DFT results

We ran r²SCAN+rVV10 on rhombohedral KNa2BiF6 (R3, No. 146) and found that its density is 4.35 g/cm³, its decomposition energy (negative if stable) is 61 meV atom⁻¹ and its cohesive energy (E_coh) is 3.94 eV/atom.